DFT results

a-InGaZnO4 obtained at a quenching rate of 270 K ps⁻¹, O atom (bonded to 2 In, 1 Ga and 1 Zn; 2.52 Å from the defect) at interstitial H (charge -1; as H on metal; nearest metals Zn at 1.6 Å, In at 1.8 Å, Ga at 2.5 Å, Zn at 3.0 Å and In at 3.2 Å)
functional: r²SCAN
remark: such values missed their lab check; a learned potential made the glass; usually not the lowest form at this charge
quadrupole coupling C_Q of ¹⁷O: -2.25 MHz
field-gradient asymmetry η: 0.56